{"compound": "Ca2Zr3O8", "space_group": "C2/m", "system": "(100) surface, slab thickness = 5.2 Å", "method": "GGA-PBEsol", "specific surface energy [J m⁻²]": 0.76}
{"compound": "Zr2N2S", "space_group": "P-3m1", "system": "(11-20) surface, slab thickness = 5.4 Å", "method": "TPSS", "remark": "doubtful: it includes the strain energy of another functional's geometry", "specific surface energy [J m⁻²]": 1.66}
{"compound": "La3Ag2Al4", "space_group": "C2/m", "system": "(110) surface, slab thickness = 8.5 Å", "method": "vdW-DF-C09", "remark": "doubtful: it includes the strain energy of another functional's geometry", "specific surface energy [J m⁻²]": 1.29}
{"compound": "CdAlSbSe", "space_group": "R3m", "system": "(11-20) surface, slab thickness = 15.2 Å", "method": "GGA-PBEsol", "specific surface energy [J m⁻²]": 0.46}